amorphous mixed oxide of indium, gallium and zinc in the atomic proportions 2:1:1, O atom (bonded to 3 In and 1 Zn at 2.02 to 2.31 Å), melt-quench model no. 8, without defects by LAK on r²SCAN geometries (remark: such values missed their lab check; a learned potential made the glass) → ¹⁷O quadrupolar coupling constant C_Q 2.22 MHz
Ga$_2$O$_3$ in the amorphous state, O atom (neighbours Ga at 1.88 Å (which has 4 O), Ga at 1.93 Å (4 O), Ga at 1.94 Å (5 O); 2.36 Å from the defect) at an O vacancy (charge 0; the missing O was bonded to 3 Ga; nearest metals Ga at 1.5 Å, Ga at 1.6 Å, Ga at 2.1 Å, Ga at 3.2 Å and Ga at 3.4 Å) by DFT (r2SCAN) (remark: such values missed their lab check; a learned potential made the glass) → ¹⁷O quadrupolar coupling constant C_Q 5.08 MHz, quadrupolar asymmetry parameter η$_Q$ 0.21
amorphous In-Ga-Zn oxide (In:Ga:Zn = 1:3:6), O atom (bonded to 1 In, 2 Ga and 1 Zn; 2.73 Å from the defect) at an O vacancy (charge +2; the missing O was bonded to 1 Ga and 3 Zn; nearest metals Zn at 1.7 Å, Ga at 2.3 Å, Ga at 2.6 Å, Zn at 2.8 Å and Zn at 2.8 Å) by HSE06 on r²SCAN geometries (remark: such values missed their lab check; a learned potential made the glass; includes a lasting rearrangement of the glass) → ¹⁷O quadrupolar coupling constant C_Q 2.23 MHz
amorphous In-Ga-Zn oxide (In:Ga:Zn = 2:1:2), O atom (bonded to 2 In and 1 Ga; 3.12 Å from the defect) at interstitial H (charge -1; as H on metal; nearest metals Ga at 1.7 Å, In at 1.8 Å, Zn at 3.0 Å, In at 3.0 Å and Zn at 3.1 Å) by DFT (r2SCAN) (remark: such values missed their lab check; a learned potential made the glass; usually not the lowest form at this charge; includes a lasting rearrangement of the glass) → ¹⁷O quadrupolar coupling constant C_Q 5.23 MHz, quadrupolar asymmetry parameter η$_Q$ 0.54
a-GaZnO (Ga:Zn = 1:1), O atom (bonded to 1 Ga and 2 Zn at 1.85 to 1.89 Å), melt-quench model no. 3, without defects by r²SCAN with semicore states (remark: such values missed their lab check; a learned potential made the glass) → ¹⁷O quadrupolar coupling constant C_Q 3.57 MHz
a-InZnO (In:Zn = 1:1), O atom (bonded to 3 In at 2.08 to 2.16 Å), melt-quench model no. 7, without defects by LAK on r²SCAN geometries (remark: such values missed their lab check; a learned potential made the glass) → ¹⁷O quadrupolar coupling constant C_Q 3.90 MHz
amorphous mixed oxide of indium, gallium and zinc in the atomic proportions 1:4:1, O atom (bonded to 3 Ga at 1.87 to 2.09 Å), melt-quench model no. 4, without defects by r²SCAN with semicore states (remark: such values missed their lab check; a learned potential made the glass) → ¹⁷O quadrupolar coupling constant C_Q 5.11 MHz
a-InGaO (In:Ga = 2:1), O atom (bonded to 1 In and 2 Ga; 2.88 Å from the defect) at an O vacancy (charge 0; the missing O was bonded to 2 In and 2 Ga; nearest metals In at 1.7 Å, Ga at 1.7 Å, In at 2.1 Å, Ga at 2.9 Å and Ga at 3.6 Å) by LAK on r²SCAN geometries (remark: such values missed their lab check; a learned potential made the glass; includes a lasting rearrangement of the glass) → ¹⁷O quadrupolar coupling constant C_Q 4.70 MHz
amorphous mixed oxide of indium, gallium and zinc in the atomic proportions 2:1:3, O atom (bonded to 1 In and 3 Zn; 3.17 Å from the defect) at an O vacancy holding two H (charge 0; as two H on metals; the missing O was bonded to 3 In and 1 Zn; nearest metals In at 2.0 Å, In at 2.1 Å, Zn at 2.5 Å, In at 2.6 Å and Zn at 3.2 Å) by DFT (r2SCAN) (remark: such values missed their lab check; a learned potential made the glass) → ¹⁷O quadrupolar coupling constant C_Q -2.63 MHz, quadrupolar asymmetry parameter η$_Q$ 0.21
a-GaZnO (Ga:Zn = 1:2), O atom (bonded to 2 Ga and 1 Zn at 1.86 to 1.98 Å), melt-quench model no. 4, without defects by r²SCAN with semicore states (remark: such values missed their lab check; a learned potential made the glass) → ¹⁷O quadrupolar coupling constant C_Q 4.38 MHz
amorphous In-Zn oxide (In:Zn = 1:3), O atom (bonded to 1 In and 3 Zn; 3.16 Å from the defect) at an O vacancy holding two H (charge 0; as two H on metals; the missing O was bonded to 4 Zn; nearest metals Zn at 1.7 Å, Zn at 2.0 Å, Zn at 2.5 Å, Zn at 3.1 Å and Zn at 3.4 Å) by HSE06 on r²SCAN geometries (remark: such values missed their lab check; a learned potential made the glass; includes a lasting rearrangement of the glass) → ¹⁷O quadrupolar coupling constant C_Q -3.23 MHz
a-InGaO (In:Ga = 1:5), O atom (bonded to 3 Ga; 1.68 Å from the defect) at interstitial H (charge +1; as a hydroxyl; nearest metals Ga at 2.5 Å, Ga at 2.6 Å, In at 2.8 Å, Ga at 2.8 Å and Ga at 2.8 Å) by HSE06 on r²SCAN geometries (remark: such values missed their lab check; a learned potential made the glass; includes a lasting rearrangement of the glass) → ¹⁷O quadrupolar coupling constant C_Q 3.38 MHz
amorphous In-Ga-Zn oxide (In:Ga:Zn = 1:1:2), O atom (bonded to 1 In, 1 Ga and 2 Zn; 2.74 Å from the defect) at an O vacancy holding two H (charge 0; as two H on metals; the missing O was bonded to 2 In and 2 Zn; nearest metals Zn at 1.8 Å, In at 2.2 Å, In at 2.4 Å, Zn at 2.6 Å and Ga at 3.3 Å) by HSE06 on r²SCAN geometries (remark: such values missed their lab check; a learned potential made the glass) → ¹⁷O quadrupolar coupling constant C_Q -1.45 MHz
a-GaZnO (Ga:Zn = 2:1), O atom (bonded to 2 Ga and 1 Zn; 3.02 Å from the defect) at interstitial H (charge -1; as a hydroxyl; nearest metals Zn at 2.3 Å, Ga at 2.4 Å, Ga at 2.5 Å, Zn at 2.6 Å and Ga at 3.3 Å) by LAK on r²SCAN geometries (remark: such values missed their lab check; a learned potential made the glass; it may ionize in a larger cell; metals trap two of the electrons) → ¹⁷O quadrupolar coupling constant C_Q 4.96 MHz
amorphous In-Zn oxide (In:Zn = 1:2), O atom (of a hydroxyl; neighbours Zn at 1.98 Å (which has 4 O), Zn at 2.07 Å (4 O), Zn at 2.08 Å (4 O); H at 1.003 Å; 1.0 Å from the defect) at interstitial H (charge -1; as a hydroxyl; nearest metals Zn at 2.2 Å, Zn at 2.4 Å, Zn at 2.5 Å, Zn at 2.5 Å and Zn at 2.6 Å) by LAK on r²SCAN geometries (remark: such values missed their lab check; a learned potential made the glass; it may ionize in a larger cell; metals trap two of the electrons, and in HSE06 such forms are almost never as stable as charge +1; includes a lasting rearrangement of the glass) → ¹⁷O quadrupolar coupling constant C_Q -3.97 MHz, quadrupolar asymmetry parameter η$_Q$ 0.14
amorphous Ga-Zn oxide (Ga:Zn = 1:5), O atom (bonded to 4 Zn; 3.32 Å from the defect) at interstitial H (charge -1; as H on metal; nearest metals Zn at 1.6 Å, Zn at 1.7 Å, Zn at 2.7 Å, Zn at 2.9 Å and Zn at 3.0 Å) by LAK on r²SCAN geometries (remark: such values missed their lab check; a learned potential made the glass; usually not the lowest form at this charge; includes a lasting rearrangement of the glass; the sign means little, as η is near 1) → ¹⁷O quadrupolar coupling constant C_Q 2.38 MHz